We ran PBE0-D3(BJ) on the gas-phase reaction SnCl4 + HF → SnFCl3 + HCl and found that its magnitude of the transition state's imaginary frequency is 482 cm-1, its F-H distance in the transition state (breaking bond) is 1.208 Å, its Sn-Cl distance in the transition state (breaking bond) is 2.663 Å, its Cl-H distance in the transition state (forming bond) is 1.493 Å and its Sn-F distance in the transition state (forming bond) is 2.066 Å.
When Al,Gd-codoped polar orthorhombic (Pca2_1) ZrO2 with Al on 3.12% and Gd on 3.12% of the cation sites and compensating vacancies on 1.56% of the O sites (fully relaxed, single Zr30AlGdO63 SQS) is calculated with DFT (LDA) (remark: not checked against measurements; 4f levels left out), the calculated band gap (counting any defect levels) is 3.58 eV.
When an O atom (bonded to C; one of 5 alike) of intact adsorbed Mo(CO)6 on hydroxylated m-ZrO2(-111) slab with 4.5 bridge-bonded OH per nm² of surface (coverage = 0.75/nm2) is calculated with r2SCAN+rVV10, the bond length O-C is 1.14 Å and the height above the adsorbate-free surface's top heavy atom is 5.0 Å.
When an In atom (with a share of the trapped electrons; neighbours O at 2.04, 2.08, 2.20 and 2.22 Å; nearest metal Zn at 2.64 Å; 2.11 Å from the defect) at an O vacancy (charge 0; the missing O was bonded to 3 In and 1 Zn; nearest metals Zn at 1.7 Å, In at 2.1 Å, In at 2.1 Å, In at 2.6 Å and In at 3.5 Å) in amorphous In-Ga-Zn oxide (In:Ga:Zn = 2:1:1) is calculated with LAK ΔSCF on r2SCAN geometries (remark: not checked against measurements; a learned potential made the glass), the core-level In 3d binding-energy shift (relative to its element's mean in the defect-free film) is -0.28 eV.
We ran PBEsol on HSE06 geometries on Tc on Ga's site in InGaZnO4 (P2/m) (Ga and Zn ordered in rows, charge +3, spin 1/2, about Cs symmetry, nucleus: Tc with 5 O at 1.76 to 2.11 Å, part of the defect and with the most spin) (remark: transition-metal guests' couplings missed their lab check; the orbital term is left out, and may be large) and found that its axial ⁹⁹Tc hyperfine coupling b (A∥ = a + 2b) is -116 MHz.
We ran HSE06-D3(BJ)//r2SCAN+rVV10 on the reaction N-H* + MoCl5 → N-MoCl4* + HCl on amorphous Si3N4 with 4.3 × 10¹⁴ F/cm² and 4.3 × 10¹⁴ NH/cm² (1.16 nm² supercell) (remark: r2SCAN+rVV10 missed its lab check on barriers; its edge-sharing tetrahedra may be unusually reactive; one patch of a glass that a learned potential made; the slab has a lower form) and found that its activation barrier (from the adsorbed state) is 0.91 eV and its transition-state energy (relative to the separated reactants) is -0.25 eV.
We ran DFT (LDA) on P21/c HfO2 with 3.12% of the cations replaced by Te (fully relaxed, single Hf31TeO64 SQS) (remark: not checked against measurements) and found that its mean optical permittivity is 5.06.
When Si2H6 adsorbed on Si(111)-(1×1)-H with monolayer H termination of the top Si atoms (molecular adsorption, coverage 0.87 nm⁻²) is calculated with r2SCAN+rVV10, the deformation energy of the surface is 0.00 eV, the deformation energy of the adsorbate is 0.00 eV, the interaction energy of the deformed adsorbate and surface is -0.19 eV and the nonlocal dispersion term of the adsorption energy is -0.16 eV.
We ran RPBE + transition-state theory with r2SCAN vibrations on the Al vacancy on Al/Y-terminated D019 Al3Y(10-10) (non-reconstructed surface, lowest-γ termination) (remark: the same calculation in r2SCAN missed its lab check on pure metals' adatoms) and found that its log10 of the defect's own diffusion coefficient in cm²/s at 300 °C (along [001]) is -8.3, its log10 of the surface mass-transport diffusivity δD in cm³/s at 100 °C (along [001], stoichiometric crystal) is -33.9, its log10 of the surface mass-transport diffusivity δD in cm³/s at 300 °C (along [001], stoichiometric crystal) is -25.0 and its log10 of the surface mass-transport diffusivity δD in cm³/s at 400 °C (along [001], stoichiometric crystal) is -22.5.
When a free-standing (110) film of 7 cation layers cut from tetragonal (P42/nmc) HfO2 (indexed on a 3.6 × 3.6 × 5.2 Å cell, bare, held to its symmetry) is calculated with r2SCAN+rVV10 (remark: not checked against measurements; keeps its phase only while its symmetry is held), the surface stress along the cell's 5.04 Å edge (positive if tensile) is 4.48 N/m, the surface stress perpendicular to the cell's 5.04 Å edge (positive if tensile) is 7.79 N/m and the magnitude of the shear surface stress along the cell's 5.04 Å edge is 6.66 N/m.
When Sn in place of one Ni atom 4.2 Å below the Al/Ni-terminated NiAl(110) surface is calculated with rev-vdW-DF2 (remark: this method missed its lab check on pure metals), the substitution energy (Sn taken from solid α-Sn, Ni returned to ferromagnetic solid Ni) is 3.63 eV.
When an O vacancy (charge +1; the missing O was bonded to 3 Ga; nearest metals Ga at 1.6 Å, Ga at 1.7 Å, Ga at 2.6 Å, Ga at 3.3 Å and Ga at 3.4 Å) in amorphous gallium zinc oxide with an atomic Ga:Zn ratio of 5:1 is calculated with LAK on r2SCAN geometries (remark: not checked against measurements; a learned potential made the glass; the structure isn't a minimum in HSE06; this form is never the stable one in HSE06), the standard deviation of the whole ESR pattern from In, Ga and H hyperfine splittings is 46.7 mT, the standard deviation of the whole ESR pattern from In, Ga and H hyperfine splittings (without the nucleus that adds most) is 28.5 mT and the participation ratio of the spin (as a share of a cell of about 170 atoms) is 0.049.
When the reaction BiI3(g) → BiI2(g) + I(g) is calculated with PBE0-D3(BJ)//ωB97X-D3(BJ) (remark: not checked against measurements), the bond dissociation energy at 0 K is 1.98 eV.
We ran harmonic transition-state theory on optB88-vdW//rev-vdW-DF2 on the bond scission of adsorbed CH2CCHCH that gives CH2CCHC* and H* on rhodium (111) (remark: the same calculation in rev-vdW-DF2 missed its lab check on barriers) and found that its log10 of the forward rate constant in s⁻¹ (200 °C) is 7.9, its log10 of the forward rate constant in s⁻¹ (300 °C) is 8.8, its log10 of the forward rate constant in s⁻¹ (400 °C) is 9.4 and its log10 of the backward rate constant in s⁻¹ (300 °C, per site at unit coverages) is 8.4.
When Mg on Si's site next to Mg on Si's site in alpha-quartz SiO2 (P3221) (charge 0, atom: Mg with 4 O at 1.88 to 2.16 Å, part of the defect) is calculated with HSE06 ΔSCF on r2SCAN geometries (remark: such values missed their lab check, which had only other elements; the frozen core may make Mg's shifts 10 to 20% too large), the core-level Mg 2p binding-energy shift (relative to Mg on Si's site at charge -2) is 4.36 eV.
When an O atom (bonded to 2 In and 2 Ga; to 1 In and 2 Ga without the defect; 3.50 Å from the defect) at an O vacancy (charge +2; the missing O was bonded to 1 In and 2 Ga; nearest metals Ga at 2.0 Å, Ga at 2.1 Å, In at 2.2 Å, Ga at 3.2 Å and In at 3.2 Å) in amorphous indium gallium oxide with an atomic In:Ga ratio of 3:1 is calculated with DFT (r2SCAN) (remark: not checked against measurements; a learned potential made the glass; without the cell's charged background, about 0.2 eV higher per unit of positive charge; with the core hole its sign may differ), the initial-state O 1s binding-energy shift (relative to its element's mean in the defect-free film) is 0.54 eV and the initial-state O 1s binding-energy shift (relative to the same atom without the defect) is 0.12 eV.
We ran DFT (r2SCAN) on an O atom (bonded to 4 Ga at 1.93 to 2.30 Å) in am-Ga2O3 (melt-quench model no. 1, without defects) (remark: such values missed their lab check; a learned potential made the glass) and found that its quadrupole coupling C_Q of ¹⁷O is -4.05 MHz and its field-gradient asymmetry η is 0.62.
We ran hybrid DFT (HSE06) on t-phase (P42/nmc) ZrO2 with Ga and Sc dopants on 6.25% and 6.25% of the cation sites and compensating vacancies on 3.12% of the O sublattice (fully relaxed, single Zr28Ga2Sc2O62 SQS) (remark: not checked against measurements) and found that its shortest edge of the pseudocubic cell is 5.074 Å, its middle edge of the pseudocubic cell is 5.086 Å and its longest edge of the pseudocubic cell is 5.103 Å.
When hexagonal Laves phase Be2W (after r2SCAN structural relaxation) is calculated with HSE06 + Boltzmann transport with a constant mean free path (remark: the same calculation in r2SCAN missed its lab check; the mean Hall coefficient's sign depends on the scattering that is assumed), the ordinary weak-field Hall coefficient at 295 K (negative if electron-like) (field along a) is 5.87 ×10⁻¹⁰ m³/C, the ordinary weak-field Hall coefficient at 295 K (negative if electron-like) (field along c) is 5.36 ×10⁻¹⁰ m³/C and the ordinary weak-field Hall coefficient at 295 K (negative if electron-like) (averaged over directions) is 5.70 ×10⁻¹⁰ m³/C.
When a Cr dopant on a Te site in alpha-tellurium dioxide (#92) is calculated with DD-RSH-CAM, the distance from the Cr atom to its nearest neighbour, O (charge +2) is 1.52 Å, the displacement of the Cr atom from the lattice site (charge +2) is 0.48 Å, the distance from the Cr atom to its nearest neighbour, O (charge +1) is 1.60 Å, the displacement of the Cr atom from the lattice site (charge +1) is 0.39 Å, the distance from the Cr atom to its nearest neighbour, O (charge 0) is 1.64 Å and the displacement of the Cr atom from the lattice site (charge 0) is 0.38 Å.
When the reaction SrH* + F* → Sr vacancy + SrHF(g) at a top Sr atom (originally bonded to 7 F) on (111) surface of SrF2 (1.29 nm² surface cell) is calculated with RPBE//r2SCAN+rVV10 (remark: not checked against measurements), the desorption energy of the etch product is 4.89 eV.
When the band of the bend of OH bonded to two Al and Hf (mixed with the rock of CH3 bonded to O; the highest in wavenumber of 3 such; one mode per cell) at the reacting site after the step O-H* + Hf(MeCp)2Me(OMe) → O-Hf(MeCp)2(OMe)* + CH4 on hydroxylated (0001) surface of α-Al2O3 at a bridging OH coverage of 15.3 nm⁻² (cell area 1.4 nm²) is calculated with r2SCAN+rVV10 (remark: not checked against measurements; the product may have lower forms), the infrared intensity (per cell, field normal to the surface) is 7.8 km/mol.
We ran CCSD(T)//ωB97X-D3(BJ) on the gas-phase dissociation HOCO → CO + OH (parent molecule: hydroxyformyl radical) (remark: not checked against measurements) and found that its bond dissociation energy at 0 K is 0.95 eV.
We ran r2SCAN+rVV10 on an unsupported 5-cation-layer Hf0.5Zr0.5O2 (-111) slab cleaved from the monoclinic P21/c phase (alternating planes of hafnium and zirconium, uptake of 3 H2O per 44 Å² cell on each face) (remark: not checked against measurements) and found that its energy relative to the bulk monoclinic (P21/c) phase and free H2O at 0 K is -19.9 meV per cation.